First-principles data

According to DFT-HSE06, MgGaSbS in R3m has a theoretical density of 3.921 g/cm^3, a mean nearest-neighbor separation of 2.472 Å, a cell parameter a of 4.210 Å and a mean distance between the magnesium site and the 4 closest atoms of 2.604 Å.
According to DFT-r2SCAN, ZnTi2O4 in Fd-3m (remark: doubtful: the cells may be in different spin or electronic states, so their differences needn't come from the stated change) has a theoretical density of 4.940 g/cm^3, a mean nearest-neighbor separation of 1.981 Å, a cell parameter a of 8.460 Å and a mean distance between the zinc site and the 4 closest atoms of 1.955 Å.
According to DFT-PBEsol, Na2TaBiSe6 in R-3 has a theoretical density of 5.854 g/cm^3, a mean nearest-neighbor separation of 2.636 Å, a cell parameter a of 7.520 Å, a cell parameter along the c axis of 15.81 Å and a mean distance between the selenium site and the 3 closest atoms of 2.756 Å.
According to HSE06+D3, C6H12P2O8 in P-1 has a theoretical density of 1.536 g/cm^3, a mean nearest-neighbor separation of 1.143 Å, a cell parameter a of 6.009 Å, a unit-cell edge length b of 6.096 Å, a cell parameter along the c axis of 9.388 Å and a mean distance between the P site and its first-shell neighbors of 1.406 Å.